## VSe (space group Cmcm), Nb substituting for V, 1 in 16
HLE16 results
total spin magnetic moment of the cell: 0.004 μ_B
maximum site-projected spin moment: 2.956 μ_B

## trigonal FeAlF$_6$ (space group P$\bar{3}$1c, trigonal), neutral native aluminum interstitial, simulation box of 48 atoms
PBEsol results
total spin magnetic moment of the cell: 27 μ_B
maximum site-projected spin moment: 3.913 μ_B

## monoclinic Cs$_2$BaThS$_4$ (space group P2/m, monoclinic), neutral vacant cesium site (site 1 of 2), simulation box of 32 atoms
r²SCAN results
remark: doubtful
total spin magnetic moment of the cell: 0.495 μ_B
maximum site-projected spin moment: 0.043 μ_B

## orthorhombic Cs$_2$GeAs$_2$ (space group Ibam, orthorhombic), barium atom occupying a cesium lattice site, x_Ba = 12.5%
r²SCAN results
total spin magnetic moment of the cell: 1 μ_B
maximum site-projected spin moment: 0.094 μ_B

## tetragonal Cs$_2$TeCl$_4$I$_2$ (space group I4/m, tetragonal), neutral tellurium-on-iodine antisite, simulation box of 36 atoms
r2SCAN+rVV10 results
total spin magnetic moment of the cell: 1 μ_B
maximum site-projected spin moment: 0.565 μ_B

## cubic AgBC$_4$N$_4$ (space group P$\bar{4}$3m, cubic), selenium atom occupying a nitrogen lattice site, 1/16 substitution
r2SCAN+D3(BJ) results
total spin magnetic moment of the cell: 1 μ_B
maximum site-projected spin moment: 0.408 μ_B

## O1-NiO2 (space group P-3m1), Ru substituting for Ni, 1 in 9
rev-vdW-DF2 results
total spin magnetic moment of the cell: 2 μ_B
maximum site-projected spin moment: 1.346 μ_B

## tetragonal Al$_3$AsSb$_2$ (space group I$\bar{4}$m2, tetragonal), germanium atom occupying an arsenic lattice site, 1/9 substitution
AM05 results
remark: doubtful
total spin magnetic moment of the cell: 0.002 μ_B
maximum site-projected spin moment: 0.000 μ_B

## pyrite-type PbO$_2$ (space group Pa$\bar{3}$, cubic), zinc atom occupying a lead lattice site, x_Zn = 12.5%
optB88-vdW+U results
total spin magnetic moment of the cell: 2.074 μ_B
maximum site-projected spin moment: 0.222 μ_B

## Bi2ScLaO6 (space group #146), N_O defect (site 2 of 2), 1 out of 24
PBEsol results
total spin magnetic moment of the cell: 1 μ_B
maximum site-projected spin moment: 0.387 μ_B

## Ga3Al2As3Sb2 (space group Imm2), neutral As interstitial, 30-atom cell
HLE17 results
remark: doubtful: the moment doesn't fit the electron count, so bands are partly filled on this k-mesh
total spin magnetic moment of the cell: 0.561 μ_B
maximum site-projected spin moment: 0.116 μ_B

## tetragonal Ag$_2$AlBSe$_4$ (space group I$\bar{4}$, tetragonal), bromine atom occupying a selenium lattice site, 1/16 substitution
r²SCAN results
total spin magnetic moment of the cell: 1 μ_B
maximum site-projected spin moment: 0.261 μ_B

## hexagonal LaAuBi (space group P6$_3$/mmc, hexagonal), neutral vacant gold site, simulation box of 36 atoms
HSE06 results
remark: doubtful
total spin magnetic moment of the cell: 0.000 μ_B
maximum site-projected spin moment: 0.000 μ_B

## hexagonal Ca$_5$Ir$_3$O$_{12}$ (space group P$\bar{6}$2m, hexagonal), erbium atom occupying a calcium lattice site (6-fold site), 1/10 substitution
r²SCAN results
remark: doubtful
total spin magnetic moment of the cell: 12 μ_B

## AgPbBr3 (space group Pm), neutral Br vacancy (site 1 of 3), 35-atom cell
r²SCAN results
total spin magnetic moment of the cell: 1 μ_B
maximum site-projected spin moment: 0.192 μ_B

## CuInTe2 (space group I-42d), Ta substituting for In, 1 in 8
r²SCAN results
total spin magnetic moment of the cell: 2 μ_B
maximum site-projected spin moment: 1.265 μ_B

## åkermanite-type Sr$_2$CuSi$_2$O$_7$, lithium atom occupying a copper lattice site, 1/4 substitution
AM05 results
total spin magnetic moment of the cell: 2 μ_B
maximum site-projected spin moment: 0.669 μ_B

## monoclinic ZrMo$_2$O$_8$ (space group C2/m, monoclinic), tantalum atom occupying a molybdenum lattice site, 1/8 substitution
HSE06 results
total spin magnetic moment of the cell: 1 μ_B
maximum site-projected spin moment: 0.819 μ_B

## trigonal GaAl$_4$BN$_6$ (space group P3, trigonal), oxygen atom occupying a nitrogen lattice site (site 1 of 4), 1/18 substitution
WC results
total spin magnetic moment of the cell: 0.965 μ_B
maximum site-projected spin moment: 0.112 μ_B

## Nb3Al2C (space group P4132), Cr substituting for Nb, 8.33% Cr
LDA results
remark: doubtful: the moment doesn't fit the electron count, so bands are partly filled on this k-mesh
total spin magnetic moment of the cell: 0.887 μ_B
maximum site-projected spin moment: 0.884 μ_B

## SrRuO3 (space group I4/mcm), Al substituting for Ru, 25% Al
HSE06 results
total spin magnetic moment of the cell: 6.999 μ_B
maximum site-projected spin moment: 1.852 μ_B

## triclinic InHS (space group P$\bar{1}$, triclinic), arsenic atom occupying a sulfur lattice site, 1/8 substitution
r2SCAN+D4 results
total spin magnetic moment of the cell: 1 μ_B
maximum site-projected spin moment: 0.312 μ_B

## chalcopyrite AgInTe$_2$, gadolinium atom occupying a silver lattice site, 1/8 substitution
r²SCAN results
remark: doubtful
total spin magnetic moment of the cell: 7.799 μ_B
maximum site-projected spin moment: 6.926 μ_B

## monoclinic In$_2$Si$_2$O$_7$ (space group C2/m, monoclinic), ruthenium atom occupying an indium lattice site, 1/6 substitution
AM05 results
total spin magnetic moment of the cell: 1 μ_B
maximum site-projected spin moment: 0.789 μ_B